First-principles data

| compound | symmetry | theory | enthalpy of formation [eV atom⁻¹] |
|---|---|---|---|
| Cu3NiO6 | C2/m | r2SCAN+U | -0.65 |